| formula | space group | system | theory | remark | principal ¹³C hyperfine value (smallest in size) [MHz] | principal ¹³C hyperfine value (middle in size) [MHz] | principal ¹³C hyperfine value (largest in size) [MHz] | core-polarization part of the isotropic ¹³C hyperfine coupling [MHz] |
|---|---|---|---|---|---|---|---|---|
| C | Fd-3m | Y on C's site, charge +2, spin 3/2, about C3v symmetry, nucleus: C with 4 C at 1.51 to 1.57 Å and 1 Y at 2.39 Å, 1.51 Å from the atom with the most spin, mean of 3 alike | HSE06 | the ground state is unsure | -2.79 | -5.32 | -5.42 | 0.12 |